Calculations on the (100) face of CaHg3Se4 (P-43m) with r2SCAN+rVV10 yield an ionization energy of 6.06 eV.
With r2SCAN+rVV10, we obtain for the (110) surface of Zr3O3N2 (Cmcm) an ionization energy of 5.58 eV.
With DFT-r2SCAN, we obtain for the (110) face of Ga2GeSe (I-42d) an ionization energy of 5.06 eV.
Calculations on the (100) face of RbLiZn2O3 (P42/mnm) with r2SCAN+rVV10 yield an ionization energy of 4.33 eV.
With r2SCAN+rVV10, we obtain for the (11-20) face of CdS (P63mc) an ionization energy of 6.25 eV. In experiments on CdS (phase not stated), the ionisation energy is 7.26 eV (photothreshold).
With DFT-r2SCAN, we obtain for the (01-12) surface of Ba3CdNb2O9 (P-3m1) an ionization energy of 5.69 eV.
Calculations on the (102) face of ordered CdTe0.5Se0.25S0.25 (I-42m) with r2SCAN+rVV10 yield an ionization energy of 5.75 eV.
With r2SCAN+rVV10, we obtain for the (010) face of BaB2S4 (Cc) an ionization energy of 5.66 eV.
With DFT-r2SCAN, we obtain for the (001) face of Li2SrCoO4 (I-42m) an ionization energy of 4.47 eV.
With DFT-r2SCAN, we obtain for the (010) face of SnWO4 (Pnna) an ionization energy of 5.27 eV.
Calculations on the (100) face of ZnAl2Se2S2 (C2) with r2SCAN+rVV10 yield an ionization energy of 6.25 eV.
With DFT-r2SCAN, we obtain for the (10-10) face of La3AgSiS7 (P63) an ionization energy of 5.61 eV.
Calculations on the (10-1) surface of Ca2TaMoO6 (P21/m) with r2SCAN+U yield an ionization energy of 3.25 eV.
With r2SCAN+U+rVV10, we obtain for the (10-10) face of Rb3Mo2Cl9 (P63/mmc) an ionization energy of 6.17 eV.
With r2SCAN+rVV10, we obtain for the (010) face of GaAl2P3 (Cc) an ionization energy of 5.87 eV.
Calculations on the (110) face of KAlSe2 (I4/mcm) with DFT-r2SCAN yield an ionization energy of 3.62 eV.
Calculations on the (11-1) face of Dy4Te3S4 (C2/m) with DFT-r2SCAN (remark: 4f levels left out) yield an ionization energy of 5.57 eV.
With r2SCAN+rVV10, we obtain for the (001) surface of Cs2WO4 (C2/m) an ionization energy of 6.32 eV.
With r2SCAN+rVV10, we obtain for the (102) face of Al4GeSb2Se (I-42m) an ionization energy of 5.17 eV.
With DFT-r2SCAN, we obtain for the (111) surface of Ba3RuO6 (P21/c) an ionization energy of 4.54 eV.
Calculations on the (0001) face of BaPtTeO6 (P312) with DFT-r2SCAN yield an ionization energy of 3.20 eV.
Calculations on the (001) surface of GeSi2O6 (C2) with DFT-r2SCAN yield an ionization energy of 8.84 eV.
With DFT-r2SCAN, we obtain for the (001) face of Sr3Ga2O6 (P21) an ionization energy of 5.07 eV.
Calculations on the (120) face of Cu8Ga7AsO16 (C2/m) with DFT-r2SCAN yield an ionization energy of 4.80 eV.
Calculations on the (100) face of Na2HgSiSe4 (I-42m) with r2SCAN+rVV10 yield an ionization energy of 5.78 eV.
Calculations on the (100) face of Sn2O3 (P21/c) with DFT-r2SCAN yield an ionization energy of 5.61 eV.
With r2SCAN+rVV10, we obtain for the (0001) surface of TlHoTe2 (R-3m) (remark: 4f levels left out) an ionization energy of 3.82 eV.
Calculations on the (110) face of LiBiSi2O6 (C2/c) with DFT-r2SCAN yield an ionization energy of 7.82 eV.
Calculations on the (110) face of chalcopyrite AgInS2 (I-42d) with r2SCAN+rVV10 yield an ionization energy of 6.10 eV.
Calculations on the (0001) face of CdMnTeO6 (P312) with r2SCAN+U yield an ionization energy of 6.66 eV.
Calculations on the (100) face of LiTmW2O8 (P2/c) with DFT-r2SCAN (remark: 4f levels left out) yield an ionization energy of 7.49 eV.
Calculations on the (001) face of Tl2CdBr2Cl2 (I4/mmm) with r2SCAN+rVV10 yield an ionization energy of 6.77 eV.